Calculated properties

r²SCAN run on CoCu3(010) surface (C2/m, #12), 3.7-Å-thick slab finished: mean distance to the closest neighbouring atom = 2.408 Å, slab thickness between the outermost nuclei = 2.415 Å, smallest interatomic separation = 2.248 Å
HSE06 run on Sr2LiAgTe2F2 (P-4m2, #115) finished: cell volume per atom = 22.6 Å³ per atom
PBEsol run on 24R-SiC (R3m), O substituting for C (site 3 of 8), 3.12% O (remark: doubtful) finished: net spin magnetization integrated over the cell = 0.482 μ_B, highest spin magnetic moment among all atomic sites = 0.042 μ_B
PBEsol run on LaZn2In (Pmma, #51) finished: density of electronic states g(E) within roughly 0.4 eV on either side of the Fermi level = 0.462 states/eV per atom
PBEsol run on V9W4 (R-3m, #166), neutral vacancy on the W sublattice (v_W) (16-fold site), 52 atoms/cell finished: density of electronic states g(E) within roughly 0.4 eV on either side of the Fermi level = 1.002 states/eV per atom
HSE06 run on YFeF6 (C2/m), (100) surface, 10.5 Å film finished: E_vac − E_VBM = 10.79 eV
rVV10 run on Nb2Mo3Se10 (Cm, #8), atomically thin sheet, 1L finished: E_vac − E_VBM = 5.56 eV
PBEsol run on Y2HfGa2, (100)-cut slab, approximately 14 Å thick, indexed in the ordered unit cell, with Al on the outermost Ga sites finished: work function Φ = 3.33 eV
HSE06+D3(BJ) run on Mo3VS5Se3 (P3m1, #156), neutral vacancy on the S sublattice (v_S) (site 2 of 5), 36-site supercell, all Δμ = 0 relative to the elemental phases (remark: doubtful: it includes the strain energy of another functional's geometry) finished: formation energy E_f = 3.99 eV
PBEsol+DMFT run on MnPdTe (R3m) finished: largest lasting magnetic moment of any d shell in the paramagnetic regime = 4.183 μ_B, largest unscreened (instantaneous) d-shell local moment = 4.239 μ_B
PET-OMat-S (machine-learned potential) run on In2Ga7BN10 (P1, #1) finished: compression modulus = 164 GPa
DD-r2SCANH run on MgLa2GeO6 (R-3, #148), Sn on the Mg site (Sn_Mg), site fraction 1/4 finished: calculated energy separation between the highest filled and lowest empty states = 3.385 eV